1. scandium oxybromide, titanium atom occupying a scandium lattice site (Ti_{Sc}) in a sheet, 1/8 substitution: DFT (PBEsol) total spin magnetic moment of the cell 1 Bohr magnetons, max. atomic spin moment ms 0.686 Bohr magnetons
2. orthorhombic chromium diarsenide (Pnn2), selenium atom occupying an arsenic lattice site (Se_{As}), 1/24 substitution: r2SCAN+rVV10 (remark: doubtful) total spin magnetic moment of the cell 0.041 Bohr magnetons, max. atomic spin moment ms 2.777 Bohr magnetons